formula & symmetry & theory & result \\
\hline
tetragonal Nb10Zr2Ba4O17F2(001) surface & I4/mmm, no. 139 & DFT-r2SCAN & surface energy σ 0.12 J/m² \\
monoclinic MgCa2Ba2Si2N6 & C2/c, no. 15 & DFT-HSE06 & computed band gap 3.27 eV \\
CsGaC9Te2 & Fmmm & r2SCAN+rVV10 & E_f -0.23 eV/atom \\
trigonal ordered In0.25Ga0.75Te & P3m1, no. 156 & r2SCAN+rVV10 & bulk modulus B_0 25 GPa \\